First-principles data

Crystal & Space group & Theory & Remark & Mean electronic relative permittivity & Long-wavelength refractive index (mean over directions) \\
\hline
AgCuCdSiS4 & I-4 & DFT (PBEsol) & doubtful & 7.637 & 2.764 \\